Q: What does LDA give for InGaS2 (I4/mcm) (started as I4/mcm) (remark: doubtful: it includes the strain energy of another functional's geometry)?
A: The E − E(P-6m2) is 42.69 meV per atom.

Q: What does SevenNet-l3i5 (machine-learned potential) give for gamma-TiAl (P4/mmm)?
A: The E − E(P-6m2) is -158.2 meV per atom.

Task: estimate the PBE result for rhombohedral TiCo (R-3m, No. 166) (remark: doubtful: it includes the strain energy of another functional's geometry).
Answer: E − E(P-6m2) -55.87 meV per atom

Task: estimate the AM05 result for cubic CoCu (Pm-3m, No. 221) (remark: doubtful: it includes the strain energy of another functional's geometry).
Answer: E − E(P-6m2) 111.1 meV per atom

Q: What does PBE give for AlN (F-43m) (remark: doubtful: it includes the strain energy of another functional's geometry)?
A: The E − E(P-6m2) is -434.9 meV per atom.

Q: What does EAM (force field) give for L11 NiCu?
A: The E − E(P-6m2) is -33.45 meV per atom.

Task: estimate the PBE result for chalcopyrite beryllium silicon nitride.
Answer: E − E(P-6m2) -1085 meV per atom

Q: What does revTPSS give for CsCl-type TiCu (remark: doubtful: it includes the strain energy of another functional's geometry)?
A: The E − E(P-6m2) is -186.6 meV per atom.

Task: estimate the rigid-ion Morse (force field) result for trigonal MgZnO2 (P3m1, No. 156).
Answer: E − E(P-6m2) 26.29 meV per atom

Task: estimate the PBEsol result for 2H-SiC (P63mc) (started as wurtzite) (remark: doubtful: it includes the strain energy of another functional's geometry).
Answer: E − E(P-6m2) -559.2 meV per atom

Q: What does LDA give for beta-indium monoselenide (remark: doubtful: it includes the strain energy of another functional's geometry)?
A: The E − E(P-6m2) is 1.63 meV per atom.

Task: estimate the PET-OMAD-S (machine-learned potential) result for rhombohedral ZrTiN2 (R-3m, No. 166).
Answer: E − E(P-6m2) -75.39 meV per atom